Computed values

amorphous Al35La35Ta30 oxide was studied in DFT-HSE06 (remark: a learned potential made the glass), where its theoretical band gap including tail states equals 5.25 eV.

melt-quenched amorphous 94SiO2·6TiO2 was studied in DFT-HSE06 (remark: a learned potential made the glass), where its theoretical band gap including tail states equals 5.58 eV.

Within DFT-HSE06, Si24.9La6.8Ta2.4O65.9 glass (remark: a learned potential made the glass) is found to have a theoretical band gap including tail states of 5.20 eV.

Within DFT-HSE06, Ta13.7Si12.9La10.4O37.8N25.2 glass (remark: a learned potential made the glass) is found to have a theoretical band gap including tail states of 3.58 eV.

Sr19.5Al17.6Y3.5Si2.8O56.7 glass was studied in DFT-HSE06 (remark: a learned potential made the glass), where its theoretical band gap including tail states equals 4.72 eV.

Within DFT-r2SCAN, amorphous Si35Mg34Al25Ti6 oxynitride with 28% N (remark: a learned potential made the glass) is found to have a theoretical band gap including tail states of 2.77 eV.

Al14.8Y9.5Si6.7Ta5.5O63.5 glass was studied in DFT-HSE06 (remark: a learned potential made the glass), where its theoretical band gap including tail states equals 5.19 eV.

Within DFT-HSE06, Si19.5Al8.7La7.9O63.9 glass (remark: a learned potential made the glass) is found to have a theoretical band gap including tail states of 5.79 eV.

Within DFT-HSE06, amorphous Al35Mg29Ta24Si12 oxide (remark: a learned potential made the glass) is found to have a theoretical band gap including tail states of 5.15 eV.

Within DFT-HSE06, Si25.9Mg11.1O63 glass (remark: a learned potential made the glass) is found to have a theoretical band gap including tail states of 5.50 eV.

Within DFT-HSE06, silicon dioxide glass (remark: a learned potential made the glass) is found to have a theoretical band gap including tail states of 7.14 eV.

Si17.7Al14.8Y4O63.5 glass was studied in DFT-HSE06 (remark: a learned potential made the glass), where its theoretical band gap including tail states equals 5.67 eV.